DFT results

compound  symmetry  system  method  remark  electron affinity [eV]  expt.
HfSnO3  R-3, No. 148  2D sheet, 1-layer  DFT-r2SCAN  -  1.9  -
Ge2PBr  Pmn21, No. 31  2D sheet, 1-layer  rev-vdW-DF2  -  4.5  -
La4N2S3 (100) surface  Pnnm, No. 58  13.6 Å thick film  DFT-PBE  -  2.5  -
AlCuTe2 (110) surface  I-42d, No. 122  8.5 Å thick film  DFT-HSE06  -  4.0  -
ordered GaP0.4As0.4Sb0.2 (010) surface  Cm, No. 8  6.0 Å thick film  DFT-PBEsol  -  4.9  -
t-HfO2 (100) surface  -  7.1 Å thick film  DFT-PBE  -  2.2  HfO2 (phase not stated): electron affinity 2.5 eV
AlBN2  -  sheet  optB88-vdW  -  1.9  -
ZrMgN2 (11-20) surface  R-3m, No. 166  9.7 Å thick film  DFT-HSE06  -  2.2  -
BAs  -  neutral As vacancy (V_{As}) in a sheet, calculated in a cell of 32 atoms  DFT-PBEsol  -  4.8  -
SnS2  -  neutral S-on-Sn antisite (S_{Sn}) in a sheet, calculated in a cell of 36 atoms  DFT-PBEsol  -  5.3  -
WSe2  -  2D sheet  WC  -  3.5  -
BiInSb2Te6  Cm  sheet, 2 layers  DFT (LDA)  doubtful  4.6  -
M-NbYO4 (010) surface  -  16.4 Å thick film  DFT-PBE  -  3.8  -
Si (111) surface  -  H-passivated thin film, t = 15.7 Å  DFT-PBEsol  -  3.9  -
LuOBiS2  P4/nmm, No. 129  2D sheet, 2 layers thick  r2SCAN+D3(BJ)  -  4.1  -
quartz-type GeO2 (0001) surface  -  9.5 Å thick film  AM05  -  4.8  -